First-principles data

At the MACE-MPA-0 (machine-learned potential) level, MoVN$_{2}$ [P$\bar{6}$m2] shows a V/N of 9 A^3/atom.